Simulation summary

* Sc2MgRh3 in P4/mmm: r2SCAN free-carrier plasma frequency 4.9 eV, r.m.s. band velocity at the Fermi level 0.69 ×10⁶ m/s, ħω_ln 19 meV, coupling-weighted RMS phonon energy 23 meV, electron-phonon coupling constant λ times mean square phonon energy 60 meV², energy below which phonons contribute 50% of the EPC constant λ 18 meV
* double perovskite Ba2NiMoO6 in Fm-3m: r2SCAN+U mean on-site force constant Φii of Ba 119 N/m, mean on-site force constant Φii of Ni 149 N/m, mean on-site force constant Φii of Mo 555 N/m, mean on-site force constant Φii of O 181 N/m
* La4Co3MnO12 in P-1, at 300 K: r2SCAN+U wavenumber below which modes carry 50% of the heat in a polycrystal with 100 nm grains 73 cm⁻¹, wavenumber below which modes carry 90% of the heat in a polycrystal with 100 nm grains 360 cm⁻¹
* MgCdS2 in I-42d, #122, at a temperature of 300 K: r2SCAN wavenumber below which modes carry 50% of the heat in a polycrystal with 100 nm grains 47 cm⁻¹, wavenumber below which modes carry 90% of the heat in a polycrystal with 100 nm grains 152 cm⁻¹
* Hg2SnSiP4 in I-4, #82: r2SCAN max. EO coefficient rij 5.98 pm/V, largest product of the cubed refractive index and the Pockels coefficient 287 pm/V, maximum n³r/ε with ε along the applied field 16.0 pm/V
* Ba2VS3F2 in Pnma: r2SCAN (remark: without LO-TO splitting) highest Γ-point phonon frequency 526 cm⁻¹
* RbCdCl3 in Pnma, #62: r2SCAN+rVV10 mean on-site force constant Φii of Rb 34 N/m, mean on-site force constant Φii of Cd 90 N/m, mean on-site force constant Φii of Cl 57 N/m
* ZrRh in Cmcm, #63: r2SCAN calculated VBM–CBM gap 0.00 eV [experiment: ZrRh (phase not stated): band gap = 0 eV (a metal, no gap)]